Simulation summary

* pyrophyllite dehydroxylate (Al₂Si₄O₁₁): r²SCAN+D3(BJ) me* 0.51 mₑ